Calculated properties

Formula & Case & Functional & Remark & Result \\
\hline
a-In–Ga–Zn–O with cation ratio In:Ga:Zn = 2:1:3 & In atom (bonded to 5 O; 3.77 Å from the defect) at interstitial H (charge +1; as a hydroxyl; nearest metals Zn at 2.4 Å, Zn at 2.4 Å, In at 2.5 Å, In at 2.6 Å and In at 2.7 Å) & LAK on r²SCAN geometries & such values missed their lab check, which had only other elements; a learned potential made the glass; the sign means little, as η is near 1 & nuclear quadrupole interaction constant C_Q(¹¹⁵In) -217 MHz \\
amorphous In-Zn oxide (In:Zn = 5:1) & In atom (neighbours O at 2.03, 2.18, 2.22, 2.24, 2.24 and 2.32 Å; nearest metal In at 3.19 Å; 2.56 Å from the defect) at interstitial H (charge +1; as a hydroxyl; nearest metals Zn at 2.5 Å, In at 2.6 Å, In at 2.7 Å, In at 2.9 Å and In at 3.1 Å) & LAK on r²SCAN geometries & such values missed their lab check, which had only other elements; a learned potential made the glass & nuclear quadrupole interaction constant C_Q(¹¹⁵In) -246 MHz; electric field gradient asymmetry parameter 0.15 \\
amorphous In-Ga-Zn oxide (In:Ga:Zn = 4:1:1) & In atom (bonded to 6 O; to 5 O without the defect; 2.62 Å from the defect) at two interstitial H from a split H2 (charge 0; as one H on metal and a hydroxyl; the metals nearest to either H are In at 1.8 Å, In at 2.6 Å, In at 2.6 Å, In at 2.6 Å and In at 2.7 Å) & r2SCAN & such values missed their lab check, which had only other elements; a learned potential made the glass & nuclear quadrupole interaction constant C_Q(¹¹⁵In) -159 MHz; electric field gradient asymmetry parameter 0.89 \\
amorphous In-Ga-Zn oxide (In:Ga:Zn = 10:1:1) & In atom (bonded to 5 O at 2.06 to 2.28 Å), defect-free, quenched sample 7 & HSE06 on r²SCAN geometries & such values missed their lab check, which had only other elements; a learned potential made the glass & nuclear quadrupole interaction constant C_Q(¹¹⁵In) 231 MHz \\
non-crystalline In-Ga oxide of metal composition In:Ga = 3:1 & In atom (bonded to 6 O; 3.40 Å from the defect) at an O vacancy holding one H (charge +1; as H on metal; the missing O was bonded to 4 In; nearest metals In at 2.0 Å, In at 2.2 Å, In at 2.4 Å, In at 2.6 Å and In at 3.3 Å) & HSE06 on r²SCAN geometries & such values missed their lab check, which had only other elements; a learned potential made the glass; the sign means little, as η is near 1 & nuclear quadrupole interaction constant C_Q(¹¹⁵In) -154 MHz \\
a-In–Ga–Zn–O with cation ratio In:Ga:Zn = 3:1:2 & In atom (neighbours O at 2.08, 2.17, 2.18, 2.24 and 2.26 Å; H at 1.96 Å; nearest metal In at 3.16 Å; 1.96 Å from the defect) at an O vacancy holding two H (charge +2; as one H on metal and a hydroxyl; the missing O was bonded to 4 In; nearest metals In at 2.1 Å, In at 2.3 Å, In at 2.3 Å, In at 2.6 Å and Ga at 3.5 Å) & r2SCAN & such values missed their lab check, which had only other elements; a learned potential made the glass & nuclear quadrupole interaction constant C_Q(¹¹⁵In) 212 MHz; electric field gradient asymmetry parameter 0.40 \\
amorphous In-Ga-Zn oxide (In:Ga:Zn = 2:3:1) & In atom (bonded to 6 O; 3.47 Å from the defect) at an O vacancy (charge +2; the missing O was bonded to 2 In and 2 Ga; nearest metals Ga at 2.1 Å, In at 2.3 Å, Ga at 2.4 Å, In at 2.7 Å and Ga at 3.3 Å) & r2SCAN & such values missed their lab check, which had only other elements; a learned potential made the glass & nuclear quadrupole interaction constant C_Q(¹¹⁵In) -235 MHz; electric field gradient asymmetry parameter 0.28 \\
amorphous In-Ga oxide (In:Ga = 2:1) & In atom (bonded to 5 O; 3.34 Å from the defect) at interstitial H (charge -1; as H on metal; nearest metals Ga at 1.7 Å, In at 2.2 Å, In at 2.8 Å, Ga at 2.9 Å and Ga at 3.1 Å) & r2SCAN & such values missed their lab check, which had only other elements; a learned potential made the glass; the structure isn't a minimum in HSE06; usually not the lowest form at this charge & nuclear quadrupole interaction constant C_Q(¹¹⁵In) 185 MHz; electric field gradient asymmetry parameter 0.84 \\
a-In–Ga–Zn–O with cation ratio In:Ga:Zn = 2:1:2 & In atom (bonded to 6 O; 3.27 Å from the defect) at interstitial H (charge -1; as H on metal; nearest metals Zn at 1.6 Å, Ga at 1.8 Å, In at 2.8 Å, In at 3.1 Å and In at 3.3 Å) & LAK on r²SCAN geometries & such values missed their lab check, which had only other elements; a learned potential made the glass; usually not the lowest form at this charge; the sign means little, as η is near 1 & nuclear quadrupole interaction constant C_Q(¹¹⁵In) -145 MHz \\
a-In–Ga–Zn–O with cation ratio In:Ga:Zn = 2:1:1 & In atom (bonded to 5 O; 3.70 Å from the defect) at an O vacancy (charge +2; the missing O was bonded to 1 In and 2 Ga; nearest metals Ga at 1.7 Å, Ga at 2.2 Å, In at 2.3 Å, Zn at 3.1 Å and In at 3.3 Å) & HSE06 on r²SCAN geometries & such values missed their lab check, which had only other elements; a learned potential made the glass; includes a lasting rearrangement of the glass & nuclear quadrupole interaction constant C_Q(¹¹⁵In) 131 MHz \\
amorphous In-Zn oxide (In:Zn = 1:5) & In atom (bonded to 6 O at 2.08 to 2.52 Å), defect-free, quenched sample 5 & r2SCAN & such values missed their lab check, which had only other elements; a learned potential made the glass & nuclear quadrupole interaction constant C_Q(¹¹⁵In) -184 MHz; electric field gradient asymmetry parameter 0.38 \\
non-crystalline In-Zn oxide of metal composition In:Zn = 2:1 & In atom (bonded to 6 O; to 5 O without the defect; 3.50 Å from the defect) at an O vacancy holding two H (charge +2; as one H on metal and a hydroxyl; the missing O was bonded to 4 In; nearest metals In at 1.9 Å, In at 2.0 Å, In at 2.4 Å, In at 2.6 Å and In at 3.3 Å) & LAK on r²SCAN geometries & such values missed their lab check, which had only other elements; a learned potential made the glass; includes a lasting rearrangement of the glass & nuclear quadrupole interaction constant C_Q(¹¹⁵In) -135 MHz \\